Simulation summary

LiUO3 (space group R3c), (11-20) surface, 5.4 Å film by CHGNet 0.3.0 (machine-learned potential) -> surface formation energy 0.74 J/m2
Cd2GeSe4 (space group I-42m), (101)-oriented surface, 5.2 Å film by DFT (PBEsol) -> surface formation energy 0.25 J/m2
Ga2ZnV (space group I-4m2), (100)-oriented surface, 9.1 Å film by DFT (PBEsol) -> surface formation energy 1.95 J/m2
Sc3Ga4Ge2 (space group P-62m), (10-10) surface, 5.9 Å film by r2SCAN meta-GGA -> surface formation energy 0.95 J/m2
SnCu2S3 (space group Cmc21), (100)-oriented surface, 11.4 Å film by PET-MAD-S 1.6 (machine-learned potential) -> surface formation energy 0.30 J/m2
BiScS2 (space group C2/c), (010)-oriented surface, 9.1 Å film by PET-OMat-S (machine-learned potential) -> surface formation energy 0.52 J/m2
Al8Rh2Fe (space group Immm), (001)-oriented surface, 10.7 Å film by DFT (PBEsol) (remark: not the ground state) -> surface formation energy 1.81 J/m2
AlCrF6 (space group R-3), (11-20)-oriented surface, 7.4 Å film by HSE06 hybrid DFT -> surface formation energy 0.94 J/m2
Pd5Rh (space group Cmmm), (100)-oriented surface, 7.7 Å film by HSE06 hybrid DFT (remark: doubtful: it includes the strain energy of another functional's geometry) -> surface formation energy 1.66 J/m2
MgGa2 (space group P63/mmc), (0001) surface, 13.6 Å film by r2SCAN meta-GGA -> surface formation energy 1.45 J/m2
Cu2LiCsBr4 (space group I222), (100)-oriented surface, 9.8 Å film by DFT (PBEsol) -> surface formation energy 0.23 J/m2
Fe3Ge (space group Fm-3m), (110)-oriented surface, 4.0 Å film by r2SCAN meta-GGA (remark: doubtful: it includes the strain energy of another functional's geometry) -> surface formation energy 1.66 J/m2
NiCo2Se4 (space group C2/m), (010) surface, 8.9 Å film by r2SCAN meta-GGA (remark: doubtful: it includes the strain energy of another functional's geometry) -> surface formation energy 0.75 J/m2
Ta8Ti (space group I4/mmm), (110)-oriented surface, 13.9 Å film by EAM (force field) -> surface formation energy 2.08 J/m2
ordered Ga0.8Al0.2P (space group R3m), (11-20)-oriented surface, 5.8 Å film by AM05 (remark: doubtful: it includes the strain energy of another functional's geometry) -> surface formation energy 0.90 J/m2
Ti3Ru3Ni2Al2 (space group Amm2), (010) surface, 6.2 Å film by HSEsol (remark: doubtful: it includes the strain energy of another functional's geometry) -> surface formation energy 2.62 J/m2
monoclinic ScOF, (010)-oriented surface, 5.1 Å film by PET-OMAD-S (machine-learned potential) -> surface formation energy 1.98 J/m2
La4Sn2O (space group I4/mmm), (100) surface, 12.1 Å film by MACE-MPA-0 (machine-learned potential) -> surface formation energy 0.69 J/m2
FeTi2O5 (space group Cmcm), (001) surface, 15.0 Å film by r2SCAN+rVV10 (remark: doubtful: it includes the strain energy of another functional's geometry) -> surface formation energy 1.42 J/m2
PtU (space group R-3m), (11-20)-oriented surface, 5.7 Å film by DFT (PBEsol) -> surface formation energy 1.81 J/m2
Ga2Pd3Mg3 (space group Cmcm), (001)-oriented surface, 13.1 Å film by MACE-MPA-0 (machine-learned potential) -> surface formation energy 0.90 J/m2
GaInAuCa (space group C2/m), (100)-oriented surface, 10.4 Å film by PET-OMAD-S (machine-learned potential) -> surface formation energy 0.68 J/m2
Hg2MgTe3 (space group Imm2), (010)-oriented surface, 20.6 Å film by HSE06 hybrid DFT -> surface formation energy 0.13 J/m2
AuZr2B2 (space group Cmmm), (110)-oriented surface, 12.2 Å film by DFT (PBEsol) -> surface formation energy 2.73 J/m2